PBEsol gives a platinum-on-silver substitution (Pt_Ag) (next to 8 Ag, 2 Al and 2 In) in AlInAg6 in #123 (1 in 24) a ΔE_sub of -0.72 eV.